Simulation summary

When PtPdRhSb (space group #129) is calculated with DFT (r2SCAN), the formation energy per atom is -0.26 eV per atom.
We ran DFT (r2SCAN) on VNp$_{2}$Ba$_{3}$O$_{9}$ (space group #164) and found that its V/N is 15.3 A^3/atom.
We ran hybrid DFT (HSE06) on K2PbZr3O8 (space group R3m) and found that its calculated smallest valence-to-conduction band separation at the same k-point is 5.00 eV, its calculated electronic band gap E$_{g}$ with SOC included is 4.63 eV and its calculated lowest direct bandgap including spin-orbit interaction is 4.69 eV.
When NiAg$_{2}$BaF$_{6}$ (space group #14) is calculated with r²SCAN+U shifted to the HSE06 gap, the n(0) is 1.63, the high-frequency relative permittivity is 2.65, the refractive index at a wavelength of 589 nm is 1.64, the long-wavelength birefringence is 0.011, the optical anisotropy Δn (589 nm) is 0.013 and the Abbe number V$_{d}$ is 54.
We ran DFT (r2SCAN) on Mo3Ir5 (space group Amm2) and found that its imaginary part of the dielectric constant due to interband transitions at 0.5 eV is 96, its imaginary part of the dielectric constant due to interband transitions at 0.75 eV is 76, its imaginary part of the dielectric constant due to interband transitions at 1 eV is 49, its imaginary part of the dielectric constant due to interband transitions at 1.25 eV is 40, its imaginary part of the dielectric constant due to interband transitions at 1.5 eV is 40 and its imaginary part of the dielectric constant due to interband transitions at 2 eV is 40.
When VNbF$_{6}$ (space group #225) is calculated with r²SCAN+U, the principal component of the electric field gradient at the niobium site is 12.8 ×10²¹ V/m², the asymmetry parameter η of the Nb EFG tensor is 0.00, the magnitude of the Nb quadrupole coupling constant is 99.0 MHz, the highest-frequency Nb NQR line is 16.5 MHz, the principal component of the electric field gradient at the vanadium site is 2.36 ×10²¹ V/m² and the asymmetry parameter η of the V EFG tensor is 0.00.
When Sn$_{4}$AsTe$_{3}$ (space group #123) is calculated with r²SCAN+rVV10, the Bader volume averaged over Sn sites is 24.8 Å3, the Bader volume averaged over As sites is 29.7 Å3 and the Bader volume averaged over Te sites is 35.6 Å3.
When MnPb$_{2}$CsBr$_{8}$ (space group #2) is calculated with r²SCAN+U+rVV10, the spin polarization of the current is 100 %.
We ran DFT (r2SCAN) on SnAg$_{2}$AsS$_{4}$ (space group #1) and found that its ⟨q$_{Bader}$⟩(Ag) is 0.48 e, its ⟨q$_{Bader}$⟩(Sn) is 1.21 e, its ⟨q$_{Bader}$⟩(As) is 0.86 e and its ⟨q$_{Bader}$⟩(S) is -0.76 e.
When Rh$_{2}$YGeSi (space group #107) is calculated with DFT (r2SCAN), the ⟨q$_{Bader}$⟩(Y) is 1.77 e, the ⟨q$_{Bader}$⟩(Rh) is -0.93 e, the ⟨q$_{Bader}$⟩(Ge) is -0.32 e and the ⟨q$_{Bader}$⟩(Si) is 0.41 e.
When GaIn$_{2}$Mg$_{8}$ (space group #12) is calculated with DFT (r2SCAN), the principal component of the electric field gradient at the indium site is 4.19 ×10²¹ V/m², the asymmetry parameter η of the In EFG tensor is 0.51, the magnitude of the In quadrupole coupling constant is 78.1 MHz, the highest-frequency In NQR line is 12.7 MHz, the principal component of the electric field gradient at the gallium site is 0.97 ×10²¹ V/m² and the asymmetry parameter η of the Ga EFG tensor is 0.68.
When CoTi$_{3}$ (space group #63) is calculated with DFT (r2SCAN), the formation energy per atom is -0.14 eV per atom.
When PdRb$_{2}$O$_{2}$ (space group #71) is calculated with DFT (r2SCAN), the effective electron mass in the b direction is 1.8 m0, the electron effective mass along a is 3.6 m0 and the effective electron mass in the c direction is 6.4 m0.
When ordered K$_{0.5}$Li$_{0.5}$GaH$_{4}$ (space group R$\bar{3}$) is calculated with DFT (r2SCAN), the basal-plane hole effective mass is 1.8 m0 and the hole eff. mass (c direction) is 1.3 m0.
When Mg2Ni2H5 (space group P4/mmm) is calculated with DFT (r2SCAN), the Bader volume averaged over Mg sites is 5.6 Å3, the Bader volume averaged over Ni sites is 14.5 Å3 and the Bader volume averaged over H sites is 6.1 Å3.
We ran r²SCAN+rVV10 on CsTaCl6 (space group C2/c) and found that its formation energy per atom is -1.93 eV per atom. Experimentally, CsTaCl6 (phase not stated) has a formation enthalpy of -1410 kJ/mol (single crystal, 298 K).
We ran r²SCAN+rVV10 on La$_{3}$AsTe$_{2}$ (space group #12) and found that its shear modulus μ is 33.5 GPa, its Young's modulus E is 85.4 GPa, its ν is 0.27, its density is 6.40 g cm⁻³, its B is 63.0 GPa and its universal elastic anisotropy (A$_{U}$) is 2.2.
We ran DFT (r2SCAN) on La2Rh3Sn5 (space group Ibam) and found that its total magnetic moment per atom is 0.00 μB per atom.
When Ta$_{2}$CTe$_{2}$ (space group #164) is calculated with r²SCAN+rVV10, the N_5d(E$_{F}$) of Ta in states/(eV·Ta atom) is 0.28, the N_2p(E$_{F}$) of C in states/(eV·C atom) is 0.023, the N_5s(E$_{F}$) of Te in states/(eV·Te atom) is 0.004 and the N_5p(E$_{F}$) of Te in states/(eV·Te atom) is 0.12.
We ran r²SCAN+rVV10 on ScSAt (space group #59) and found that its Sc 3d orbital occupancy per atom is 1.6, its S 3p orbital occupancy per atom is 4.8, its normalized first moment of the occupied S 3p projected density of states about the VBM is -2.99 eV, its At 6p orbital occupancy per atom is 5.3 and its normalized first moment of the occupied At 6p projected density of states about the VBM is -1.71 eV.
When LiMnAlO4 (space group Imma) is calculated with hybrid DFT (HSE06), the maximum absolute local magnetic moment on Mn (atomic-sphere integration) is 2.68 μB.
When CuCs$_{2}$Sb (space group #63) is calculated with r²SCAN+rVV10, the magnitude of the Cu quadrupole coupling constant is 47.8 MHz, the highest-frequency Cu NQR line is 24.1 MHz, the principal component of the electric field gradient at the antimony site is -2.39 ×10²¹ V/m², the asymmetry parameter η of the Sb EFG tensor is 0.47, the magnitude of the Sb quadrupole coupling constant is 31.4 MHz and the highest-frequency Sb NQR line is 9.07 MHz.
We ran DFT (r2SCAN) on HfPuSr$_{2}$O$_{6}$ (space group #12) and found that its hole effective mass perpendicular to the bc plane is 3.7 m0, its hole eff. mass (c direction) is 20 m0 and its hole eff. mass (b direction) is 22 m0.
When GaIn$_{4}$Ag$_{2}$ (space group #12) is calculated with DFT (r2SCAN), the NN Ag–Ga separation is 2.79 Å, the NN In–Ga separation is 2.86 Å and the NN Ag–In separation is 2.87 Å.
We ran r²SCAN+rVV10 on C$_{13}$H$_{9}$N$_{7}$O$_{8}$S$_{2}$Zn (space group #15) and found that its ⟨q$_{Bader}$⟩(Zn) is 1.35 e, its ⟨q$_{Bader}$⟩(C) is 0.51 e, its ⟨q$_{Bader}$⟩(O) is -0.73 e, its ⟨q$_{Bader}$⟩(N) is -0.71 e, its ⟨q$_{Bader}$⟩(H) is 0.22 e and its ⟨q$_{Bader}$⟩(S) is 0.41 e.
When SnPd$_{5}$Sb (space group #123) is calculated with DFT (r2SCAN), the ε′(633 nm) is -13 and the imaginary permittivity ε″ at 633 nm is 21.
When CrTeSe (space group #12) is calculated with r²SCAN+rVV10, the Cr 3d orbital occupancy per atom is 4.9, the occupied Cr 3d band centre relative to E$_{F}$ is -1.84 eV, the Te 5s orbital occupancy per atom is 1.8, the occupied Te 5s band centre relative to E$_{F}$ is -10.88 eV, the Te 5p orbital occupancy per atom is 4.2 and the occupied Te 5p band centre relative to E$_{F}$ is -2.44 eV.
We ran DFT (r2SCAN) on DyOs$_{2}$Si$_{2}$ (space group No. 139) and found that its mean interband ε″ (800–2500 nm) is 25.
We ran DFT (r2SCAN) on Pd$_{5}$SrSi$_{2}$ (space group #71) and found that its imaginary part of the dielectric constant due to interband transitions at 0.5 eV is 50, its imaginary part of the dielectric constant due to interband transitions at 0.75 eV is 45, its imaginary part of the dielectric constant due to interband transitions at 1 eV is 33, its imaginary part of the dielectric constant due to interband transitions at 1.25 eV is 25, its imaginary part of the dielectric constant due to interband transitions at 1.5 eV is 24 and its imaginary part of the dielectric constant due to interband transitions at 2 eV is 17.
We ran DFT (r2SCAN) on Ga$_{6}$AgPd$_{2}$ (space group #12) and found that its shear modulus μ is 25.3 GPa, its Young's modulus E is 68.8 GPa, its ν is 0.36, its density is 8.12 g cm⁻³, its B is 69.7 GPa and its universal elastic anisotropy (A$_{U}$) is 5.8.
We ran r²SCAN+U on CoSO4 (space group F-43m) and found that its ΔE to next VB (same spin) is 0.20 eV.
We ran hybrid DFT (HSE06) on Na2MnTiSe4 (space group P2/m) and found that its calculated band gap is 0.00 eV.